Calculated properties

We ran r2SCAN on Ho11In6Ge4 (I4/mmm) and found that its volume per atom is 25.0 Å³ per atom.

When PdRhMgSb (F-43m) is calculated with r2SCAN (remark: metallic, and in good metals electrons carry most of the heat), the Pugh's ductility index (B/G) is 4.04, the longitudinal elastic wave velocity (vl) is 4.43 km s⁻¹, the transverse elastic wave velocity vt is 1.91 km s⁻¹, the average sound velocity is 2.16 km s⁻¹, the Debye temperature is 253 K and the glass limit of κ_lat is 0.71 W m-1 K-1.

We ran r2SCAN on Fe7La3B2 (R-3m) and found that its distance between the nearest iron and boron atoms is 2.13 Å, its distance between nearest iron atoms is 2.58 Å and its distance between the nearest lanthanum and iron atoms is 3.06 Å.

We ran r2SCAN+rVV10 on PtSiBi (R-3m) and found that its silicon electric field gradient (Vzz) is 0.51 ×10²¹ V/m², its Si-site field-gradient asymmetry parameter is 0.00, its bismuth electric field gradient (Vzz) is 13.1 ×10²¹ V/m², its Bi-site field-gradient asymmetry parameter is 0.00, its magnitude of the Bi quadrupole coupling constant is 133 MHz and its maximum bismuth nuclear quadrupole resonance (NQR) frequency is 22.2 MHz.